Y4TaN5 [C2/m] was studied in r2SCAN, where its width of the transparency window above the lowest plasmon equals 0.55 eV, its width of the spectral range with hyperbolic behavior equals 0.00 eV, its CIELAB chroma C*ab equals 43, its CIE L* equals 48, its redness (a*) equals 43 and its b* equals 2.
CaB2C14(110) surface [Fmm2] was studied in r2SCAN, where its γ_surf equals 2.54 J/m^2.